Calculated properties

formula  space group  case  method  total energy with respect to the P42/mnm structure [meV per atom]
CO2  P42/mnm  started as P41212  RPA@r²SCAN  0.94